Simulation summary

formula	symmetry	theory	result
cubic LiVAu6	Fm-3m	r²SCAN	energy of formation -0.2 eV/atom
Zr5Bi3S	P63/mcm	r²SCAN	root-mean-square Fermi velocity 3.81 10⁵ m/s; plasma frequency along a 2.26 eV; plasma frequency along b 2.26 eV; plasma frequency along c 3.53 eV